DFT results

r²SCAN run on In2Hf5N3 (space group R-3m, rhombohedral) finished: formation energy = -1.28 eV per atom
r²SCAN+rVV10 run on LiPtSb2 (space group P-3m1, trigonal) finished: formation energy = -0.56 eV per atom